Computed values

formula & space group & system & method & remark & summed spin population Σρ(Ga) [electrons] & summed spin population Σρ(In) [electrons] & summed spin population Σρ(O) [electrons] & summed spin population Σρ(Zn) [electrons] \\
\hline
monoclinic indium gallium zinc oxide (InGaZnO4) & P2/m, No. 10 & O(i) center, ordered Ga/Zn rows, net charge -1, S = 1/2 spin state, roughly Cs-symmetric & r2SCAN on HSE06 geometries & this charge is never the stable one; the state is in doubt & 0.00 & 0.00 & 1.01 & 0.00 \\